Simulation summary

At the DD-PBE0 on HSE06 geometries level, iridium replacing zirconium in baddeleyite (ZrO2) (charge -2, spin 1/2, about C1 symmetry, nucleus: Zr with 7 O at 2.05 to 2.34 Å, 3.63 Å from the atom with the most spin) (remark: hardly checked against measurements for such a metal; this charge is never the stable one; the isotropic part is numerically unsure by about 3 MHz; the isotropic part lacks core polarization) shows an isotropic hyperfine parameter a for zirconium-91 of -11.3 MHz.
According to PBEsol on HSE06 geometries, F on O's site next to N on O's site in HfZrO4 (space group Pc) (polar orthorhombic phase, Hf and Zr in alternate (001) planes, charge -1, spin 1/2, on the O site with 1 Hf and 2 Zr at a mean 2.11 Å and the O site with 2 Hf and 2 Zr at a mean 2.19 Å, about C1 symmetry, nucleus: Zr with 6 O at 2.11 to 2.41 Å and 1 F at 2.17 Å, with the most spin) (remark: hardly checked against measurements for such a metal; much of the isotropic part may be the PAW potential's error; the isotropic part is numerically unsure by about 3 MHz; the orbital term is left out, and may be large; the isotropic part lacks core polarization) has an isotropic hyperfine parameter a for zirconium-91 of 50.7 MHz.